CH3CH2OH adsorbed on the (0001) surface of ruthenium precovered with 0.6 p-cymene per nm², 1.59 nm² cell, cymene: p-cymene | RPBE//rev-vdW-DF2 (remark: the same calculation in rev-vdW-DF2 missed its lab check on clean surfaces) | E_ads (negative if bound) 0.08 eV
Si(OEt)4 adsorbed on bare β-Si3N4(0001), coverage 0.67 per nm², intact | r²SCAN+rVV10 (remark: not checked against measurements; partly dissociated, with a bond stretched by over 18%; the surface is metastable, as it has a lower form) | adsorption energy E_ads (negative = exothermic) -5.48 eV
Cu(Me-amd) adsorbed on Al-terminated θ-CuAl2(001) precovered with 21.9 Cu per nm², 1.46 nm² cell, Me-amd: N,N'-dimethylacetamidinate | optB88-vdW//rev-vdW-DF2 (remark: the same calculation in rev-vdW-DF2 missed its lab check on clean surfaces; the surface itself rearranges; the layer rearranges into a lower form than its reference; an adsorbed state may be short-lived; the layer has a lower arrangement that the search missed; the layer is metastable) | E_ads (negative if bound) -4.53 eV
HCOOH adsorbed on Cl-terminated Ge(100)-(2×1) with one Cl per dimer atom, 0.78 intact molecules per nm² | ωB97M-V//r²SCAN+rVV10 (remark: not checked against measurements) | adsorption energy E_ads (negative = exothermic) -0.58 eV
NH3 adsorbed on the Mo(321) surface precovered with 10.8 × 10^14 F atoms/cm², in-plane cell area 1.11 nm² | rev-vdW-DF2 (remark: this method missed its lab check on clean surfaces) | E_ads (negative if bound) -0.81 eV | E_ads − E_ads(clean surface), positive if weaker 0.37 eV
GaMe3 adsorbed on bare amorphous Al2O3, 0.90 intact molecules per nm² | rev-vdW-DF2//r²SCAN+rVV10 (remark: not checked against measurements; partly dissociated, with a bond stretched by over 18%; one small patch, and a learned potential made the glass; at best metastable, as a reacted form is lower in r2SCAN+rVV10) | adsorption energy E_ads (negative = exothermic) -1.68 eV
O-covered (8.9 atoms/nm²), Al/Rh-terminated RhAl(110) surface with one I adatom added, in-plane cell area 1.01 nm² | r²SCAN+rVV10//rev-vdW-DF2 (remark: the same calculation in rev-vdW-DF2 missed its lab check on clean surfaces; the surface itself rearranges; may include a further rebuilding of the surface) | E_ads (negative if bound) -2.70 eV | E_ads − E_ads(clean surface), positive if weaker 0.57 eV
MoO2Cl2 on GaN(0001) where there are three Cl to every four outermost Ga atoms, 0.95 intact molecules per nm² | ωB97M-V//r²SCAN+rVV10 (remark: not checked against measurements; distant slab atoms move, so it may depend on the cell's size; the slab has an unscreened polarization field) | adsorption energy E_ads (negative = exothermic) -0.67 eV
Si2Cl6 adsorbed on a silicon-terminated TaSi2(10-12) slab precovered with 6.5 bromine atoms per nm², in-plane cell area 1.53 nm² | rev-vdW-DF2 (remark: this method missed its lab check on clean surfaces) | E_ads (negative if bound) -0.45 eV | E_ads − E_ads(clean surface), positive if weaker 0.08 eV
AlMe2(OiPr) adsorbed on hydroxylated bixbyite In2O3(111), with 3.4 bridging OH per nm², 0.56 intact molecules per nm² | ωB97M-V//r²SCAN+rVV10 (remark: not checked against measurements; counts from the monomer, though the vapour can be largely dimers) | adsorption energy E_ads (negative = exothermic) -3.11 eV
NiCp2 adsorbed on Ni/Si-terminated NiSi(111) precovered with 7.8 Ni per nm², in-plane cell area 1.54 nm² | rev-vdW-DF2 (remark: this method missed its lab check on clean surfaces; an adsorbate's ring lies on the surface, and has nearly left its metal) | E_ads (negative if bound) -3.33 eV
pyridine adsorbed on GaAs(100)-(2×2), ending in As-S pairs, 0.78 intact molecules per nm² | HSE06-D3//r²SCAN+rVV10 (remark: not checked against measurements) | adsorption energy E_ads (negative = exothermic) -0.94 eV
phenol adsorbed on bare Si(100), with buckled dimers (p(2×2)), 0.85 intact molecules per nm² | RPBE-D3//r²SCAN+rVV10 (remark: the same calculation in r2SCAN+rVV10 missed its lab check) | adsorption energy E_ads (negative = exothermic) -1.01 eV
ZrI4/D0_23-ZrAl3(110) (Al-terminated) | optB88-vdW//rev-vdW-DF2 (remark: the same calculation in rev-vdW-DF2 missed its lab check) | E_ads (negative if bound) -2.72 eV | E_f [reference phases: Zr(s), HI(g), H2(g)] -8.06 eV
AlCl3 adsorbed on the (110) face of IrAl terminated by both aluminum and iridium and already bearing 15.6 iridium adatoms per square nanometer, in-plane cell area 1.02 nm² | optB88-vdW//rev-vdW-DF2 (remark: the same calculation in rev-vdW-DF2 missed its lab check on clean surfaces; an adsorbed state may be short-lived) | E_ads (negative if bound) -2.23 eV | E_ads − E_ads(clean surface), positive if weaker -0.15 eV
Ir(acac)3 adsorbed on Ir(211) precovered with 2.2 B per nm², 1.82 nm² cell, acac: acetylacetonate | RPBE//rev-vdW-DF2 (remark: the same calculation in rev-vdW-DF2 missed its lab check on clean surfaces) | E_ads (negative if bound) -0.06 eV | E_ads − E_ads(clean surface), positive if weaker 0.28 eV